Q: What does DFT (r2SCAN) give for TaRuCoZn in F-43m (remark: doubtful)?
A: The resistivity ρ at 300 K is 18 μΩ-cm.

Q: What does DFT (r2SCAN) give for rhombohedral lanthanum aluminate in #167 (ε_biax = -4.5% in the (0001) plane)?
A: The strain energy is 70.36 meV/atom and the direction-averaged in-plane stress σip (positive for tension) is -25.27 GPa.

Task: estimate the hybrid DFT (HSE06) result for 8H-SiC in P63mc (at 6 GPa).
Answer: theoretical lowest direct band-gap energy E_dir 3.855 eV
Experimentally, SiC (cubic, F-43m) at ambient pressure has a smallest direct gap of 6.0 eV (300 K).

Q: What does PBEsol+D4 give for ZnNa2SiSe4 in #121 (remark: without LO-TO splitting)?
A: The ω_max(Γ) is 409 cm^-1.